formula & theory & remark & result \\
\hline
epitaxial Ni film lattice-matched in plane to bare Ti-terminated TiN(111) & rev-vdW-DF2 & the same calculation in r2SCAN+rVV10 missed its lab check on wetting; the slab's magnetism may be an artefact & formation energy per atom of monolayer 1 relative to the unstrained bulk metal (negative = wetting) -0.27 eV; layer-resolved formation energy per atom, ML 2, relative to unstrained bulk metal 0.81 eV; layer-resolved formation energy per atom, ML 3, relative to unstrained bulk metal 0.40 eV; change in surface energy on adding the first monolayer, relative to the bulk metal -0.57 J/m2 \\
Zn grown pseudomorphically on Ir(110) & r2SCAN+rVV10 & this method missed its lab check on wetting & formation energy per atom of monolayer 1 relative to the unstrained bulk metal (negative = wetting) -1.57 eV; layer-resolved formation energy per atom, ML 2, relative to unstrained bulk metal 0.08 eV; layer-resolved formation energy per atom, ML 3, relative to unstrained bulk metal -0.16 eV; change in surface energy on adding the first monolayer, relative to the bulk metal -2.41 J/m2; binding energy per atom of the first monolayer relative to free atoms (positive = bound) 3.25 eV; energy of the substrate-capped first monolayer relative to the uncapped overlayer, per film atom 1.19 eV \\
pseudomorphic Cu on Zn(0001) & r2SCAN+rVV10 & this method missed its lab check on wetting & formation energy per atom of monolayer 1 relative to the unstrained bulk metal (negative = wetting) 0.43 eV; layer-resolved formation energy per atom, ML 2, relative to unstrained bulk metal -0.01 eV; layer-resolved formation energy per atom, ML 3, relative to unstrained bulk metal 0.02 eV; change in surface energy on adding the first monolayer, relative to the bulk metal 1.19 J/m2; binding energy per atom of the first monolayer relative to free atoms (positive = bound) 3.71 eV; energy of the substrate-capped first monolayer relative to the uncapped overlayer, per film atom -0.47 eV \\
pseudomorphic Ir on Ag(111) & GGA-PBEsol & the same calculation in r2SCAN+rVV10 missed its lab check on wetting & formation energy per atom of monolayer 1 relative to the unstrained bulk metal (negative = wetting) 1.42 eV; layer-resolved formation energy per atom, ML 2, relative to unstrained bulk metal 0.14 eV; layer-resolved formation energy per atom, ML 3, relative to unstrained bulk metal 0.13 eV; change in surface energy on adding the first monolayer, relative to the bulk metal 3.19 J/m2; binding energy per atom of the first monolayer relative to free atoms (positive = bound) 6.96 eV; energy of the substrate-capped first monolayer relative to the uncapped overlayer, per film atom -0.43 eV \\
pseudomorphic Au on bare TiC(100) & GGA-PBEsol & the same calculation in r2SCAN+rVV10 missed its lab check on wetting & formation energy per atom of monolayer 1 relative to the unstrained bulk metal (negative = wetting) 0.47 eV; layer-resolved formation energy per atom, ML 2, relative to unstrained bulk metal -0.48 eV; layer-resolved formation energy per atom, ML 3, relative to unstrained bulk metal 0.11 eV; change in surface energy on adding the first monolayer, relative to the bulk metal 0.80 J/m2; binding energy per atom of the first monolayer relative to free atoms (positive = bound) 3.27 eV \\
pseudomorphic Al on monolayer WS2 & rev-vdW-DF2 & the same calculation in r2SCAN+rVV10 missed its lab check on wetting & formation energy per atom of monolayer 1 relative to the unstrained bulk metal (negative = wetting) 0.94 eV; layer-resolved formation energy per atom, ML 2, relative to unstrained bulk metal 0.21 eV; layer-resolved formation energy per atom, ML 3, relative to unstrained bulk metal 0.05 eV; change in surface energy on adding the first monolayer, relative to the bulk metal 1.72 J/m2; binding energy per atom of the first monolayer relative to free atoms (positive = bound) 2.41 eV \\
pseudomorphic Os/TaC(100) with a clean substrate surface & GGA-PBEsol & the same calculation in r2SCAN+rVV10 missed its lab check on wetting & formation energy per atom of monolayer 1 relative to the unstrained bulk metal (negative = wetting) 1.83 eV; layer-resolved formation energy per atom, ML 2, relative to unstrained bulk metal 0.53 eV; layer-resolved formation energy per atom, ML 3, relative to unstrained bulk metal 0.69 eV; change in surface energy on adding the first monolayer, relative to the bulk metal 2.96 J/m2; binding energy per atom of the first monolayer relative to free atoms (positive = bound) 7.63 eV \\
pseudomorphic Ir on Ti(0001) & r2SCAN+rVV10 & this method missed its lab check on wetting; the slab's magnetism may be an artefact & formation energy per atom of monolayer 1 relative to the unstrained bulk metal (negative = wetting) -0.83 eV; layer-resolved formation energy per atom, ML 2, relative to unstrained bulk metal 1.11 eV; layer-resolved formation energy per atom, ML 3, relative to unstrained bulk metal 0.36 eV; change in surface energy on adding the first monolayer, relative to the bulk metal -1.79 J/m2; binding energy per atom of the first monolayer relative to free atoms (positive = bound) 8.41 eV; energy of the substrate-capped first monolayer relative to the uncapped overlayer, per film atom -0.09 eV \\
Re grown pseudomorphically on Ti(0001) & r2SCAN+rVV10 & this method missed its lab check on wetting; the slab's magnetism may be an artefact & formation energy per atom of monolayer 1 relative to the unstrained bulk metal (negative = wetting) 0.39 eV; layer-resolved formation energy per atom, ML 2, relative to unstrained bulk metal 0.32 eV; layer-resolved formation energy per atom, ML 3, relative to unstrained bulk metal 0.30 eV; change in surface energy on adding the first monolayer, relative to the bulk metal 0.83 J/m2; binding energy per atom of the first monolayer relative to free atoms (positive = bound) 7.57 eV; energy of the substrate-capped first monolayer relative to the uncapped overlayer, per film atom -0.71 eV \\
pseudomorphic Ag on Pt(100) & rev-vdW-DF2 & the same calculation in r2SCAN+rVV10 missed its lab check on wetting & formation energy per atom of monolayer 1 relative to the unstrained bulk metal (negative = wetting) -0.49 eV; layer-resolved formation energy per atom, ML 2, relative to unstrained bulk metal -0.03 eV; layer-resolved formation energy per atom, ML 3, relative to unstrained bulk metal 0.01 eV; change in surface energy on adding the first monolayer, relative to the bulk metal -1.01 J/m2; binding energy per atom of the first monolayer relative to free atoms (positive = bound) 3.26 eV; energy of the substrate-capped first monolayer relative to the uncapped overlayer, per film atom 0.58 eV \\
Au grown pseudomorphically on Ag(100) & RPBE & the same calculation in r2SCAN+rVV10 missed its lab check on wetting & formation energy per atom of monolayer 1 relative to the unstrained bulk metal (negative = wetting) -0.10 eV; layer-resolved formation energy per atom, ML 2, relative to unstrained bulk metal 0.05 eV; layer-resolved formation energy per atom, ML 3, relative to unstrained bulk metal 0.02 eV; change in surface energy on adding the first monolayer, relative to the bulk metal -0.19 J/m2; binding energy per atom of the first monolayer relative to free atoms (positive = bound) 2.56 eV; energy of the substrate-capped first monolayer relative to the uncapped overlayer, per film atom 0.00 eV \\
V grown pseudomorphically on Fe(110) & r2SCAN+rVV10 & this method missed its lab check on wetting & formation energy per atom of monolayer 1 relative to the unstrained bulk metal (negative = wetting) 0.12 eV; layer-resolved formation energy per atom, ML 2, relative to unstrained bulk metal -0.09 eV; layer-resolved formation energy per atom, ML 3, relative to unstrained bulk metal 0.02 eV; change in surface energy on adding the first monolayer, relative to the bulk metal 0.33 J/m2; binding energy per atom of the first monolayer relative to free atoms (positive = bound) 4.79 eV; energy of the substrate-capped first monolayer relative to the uncapped overlayer, per film atom -0.14 eV \\